Computed values

wurtzite gallium nitride (No. 186), Ni_i, charge +2, spin 1, about C3v symmetry, nucleus: Ga with 4 N at 1.93 to 2.01 Å, 3.93 Å from the atom with the most spin, mean of 3 alike / r²SCAN on HSE06 geometries (remark: the isotropic part lacks core polarization; in a test radical the isotropic part was over 25% off the all-electron value) / isotropic ⁶⁹Ga hyperfine coupling a 7.47 MHz / axial ⁶⁹Ga hyperfine coupling b (A∥ = a + 2b) 1.78 MHz